RPBE run on LaPt4Zn6 (P-6m2) finished: adsorption energy of Cl less that of OH by RPBE = -0.68 eV
RPBE run on ScZn11Al (C2/m) (remark: −0.52 eV on another face) finished: adsorption energy of Cl less that of OH by RPBE = -0.296 eV